Calculated properties

MgLaPO in R-3m, #166
functional: WC
remark: doubtful: it includes the strain energy of another functional's geometry
formation energy: -2.13 eV/atom

Cu4Pt2Ni in R3m, #160
functional: optPBE-vdW
remark: doubtful: it includes the strain energy of another functional's geometry
formation energy: 0.03 eV/atom

PbNiH6 in R-3m, #166
functional: PBEsol
formation energy: 0.14 eV/atom

CoZnKH6 in P312, #149
functional: RPA@r²SCAN
remark: doubtful: it includes the strain energy of another functional's geometry
formation energy: -0.08 eV/atom

La2S2HF in Ama2, #40
functional: LDA
remark: doubtful: it includes the strain energy of another functional's geometry
formation energy: -2.52 eV/atom

Li2AgAsTe4 in I-42m, #121
functional: PBEsol
formation energy: -0.25 eV/atom

InCdBa in C2/m, #12
functional: PET-OMat-S (machine-learned potential)
formation energy: -0.42 eV/atom

PtCo3Fe4 in I4/mmm, #139
functional: PBEsol
formation energy: -0.02 eV/atom

ZnCd5SSe5 in P3m1, #156
functional: TM
remark: doubtful: it includes the strain energy of another functional's geometry
formation energy: -0.52 eV/atom

Ba5Mg6 in P-6m2
functional: HSE06
formation energy: -0.05 eV/atom

ordered CdS0.5Se0.5 in P4/mmm, #123
functional: PET-OMAD-S (machine-learned potential)
formation energy: -0.49 eV/atom

AlRh3Ni3Ru in R3m, #160
functional: PBEsol
formation energy: -0.08 eV/atom

GaIn3Te2Se2 in R3m, #160
functional: r²SCAN+D3(BJ)
formation energy: -0.50 eV/atom

SnTiHf2Te6S2 in P2/m, #10
functional: rev-vdW-DF2
formation energy: -0.77 eV/atom

Ba2Zr2N5 in P4/mmm
functional: r²SCAN
formation energy: -0.99 eV/atom

Zr2Ti2Se7Te in Pm, #6
functional: vdW-DF
remark: doubtful: it includes the strain energy of another functional's geometry
formation energy: -1.24 eV/atom

CTe2 in Pnma
functional: LDA
remark: doubtful: it includes the strain energy of another functional's geometry
formation energy: 1.32 eV/atom

BaZrPd2Sb2 in P-3m1
functional: HSE06
remark: doubtful: it includes the strain energy of another functional's geometry
formation energy: -1.09 eV/atom

Sn2CuLu in P4/nmm, #129
functional: PBEsol
formation energy: -0.45 eV/atom

NiCo3Rh in Imm2, #44
functional: MACE-MPA-0 (machine-learned potential)
formation energy: 0.05 eV/atom

AlPt8 in I4/mmm, #139
functional: vdW-DF-C09
formation energy: -0.33 eV/atom

CoNiAgAl3 in I4/mmm, I4/mmm order with 80% unlike pairs
functional: PBEsol
formation energy: -0.45 eV/atom

Al6Pt5 in Immm, #71
functional: HSE06
remark: doubtful: it includes the strain energy of another functional's geometry
formation energy: -1.09 eV/atom

Hg4PbSSe4 in R3m, #160
functional: MACE-MPA-0 (machine-learned potential)
formation energy: -0.13 eV/atom